Calculated properties

corundum-type V2O3 (R-3c) was studied in r2SCAN meta-GGA, where its density of states within about 0.2 eV of the Fermi energy equals 0.507 states/eV per atom, its spin polarization ratio near the Fermi energy equals 100 % and its maximum site-projected spin moment equals 1.903 μ_B. In the lab, it shows an ordered moment of 1.2 μB (for V). Within DFT-LDA, LuTe (P-6m2) is found to have a density of states within about 0.2 eV of the Fermi energy of 0.983 states/eV per atom and an average vF of 3.786 10⁵ m/s.